First-principles data

Compound	Space group	Method	net magnetization [Bohr magnetons per atom]
B3 F2 K1 O4	P21	PBE	0.00